r2SCAN predicts that mode I cleavage on (100) in zinc telluride in F-43m (remark: this method missed its lab check; the clean faces are a reconstruction, which may need heat to form; may depend on the slab's thickness; leaves out plastic flow and lattice trapping) has an ideally brittle (Griffith) mode I toughness, minimised over crack front orientation of 0.245 MPa m^0.5 and a Griffith K_Ic for the toughest crack-front direction of 0.251 MPa m^0.5.
r2SCAN gives cleavage on the (001) plane of SiO2 in P41212 (α-cristobalite structure) (remark: this method missed its lab check; may depend on the slab's thickness; the slab may have begun to change phase, so it may depend on the thickness; leaves out plastic flow and lattice trapping) an ideally brittle (Griffith) mode I toughness, minimised over crack front orientation of 0.315 MPa m^0.5 and a Griffith K_Ic for the toughest crack-front direction of 0.316 MPa m^0.5.
PBEsol gives cleavage on the (10-11) plane of Co in P63/mmc (remark: this method missed its lab check; leaves out plastic flow and lattice trapping) an ideally brittle (Griffith) mode I toughness, minimised over crack front orientation of 1.37 MPa m^0.5 and a Griffith K_Ic for the toughest crack-front direction of 1.43 MPa m^0.5.